Computed values

Calculations on ordered Mg0.4Cd0.2Zn0.4Te (space group I-4m2, tetragonal) with r2SCAN yield a total magnetic moment per atom of 0.00 μB/atom.
Calculations on ZrCrO4 (space group C2/c, monoclinic) with r2SCAN+U yield a total magnetic moment per atom of 0.00 μB/atom.
Calculations on Ni4CuS8 (space group F-43m, cubic) with r2SCAN (remark: the magnetic order is undecided) yield a total magnetic moment per atom of 0.04 μB/atom.
Calculations on GaBa4O (space group P2_1/m, monoclinic) with r2SCAN yield a total magnetic moment per atom of 0.00 μB/atom.
With r2SCAN, we obtain for Sn2TeS (space group P21/m) a total magnetic moment per atom of 0.00 μB/atom.
Calculations on AgCd2InSe4 (space group Pmn21) with r2SCAN+rVV10 yield a total magnetic moment per atom of 0.00 μB/atom.
Calculations on Pd6Ag3Ge (space group C2/m) with r2SCAN yield a total magnetic moment per atom of 0.00 μB/atom.
Calculations on SnIn2Se (space group I-42d, tetragonal) with r2SCAN+rVV10 yield a total magnetic moment per atom of 0.00 μB/atom.
With r2SCAN+rVV10, we obtain for InSCl (space group Pmmn, orthorhombic) a total magnetic moment per atom of 0.00 μB/atom.
With r2SCAN, we obtain for ZnMgSiTe4 (space group I-4, tetragonal) a total magnetic moment per atom of 0.00 μB/atom.
With r2SCAN, we obtain for Ni7Ti6 (space group I4/mmm, tetragonal) a total magnetic moment per atom of 0.00 μB/atom.
With r2SCAN, we obtain for Mo5Nb3 (space group Im-3m, cubic) a total magnetic moment per atom of 0.00 μB/atom.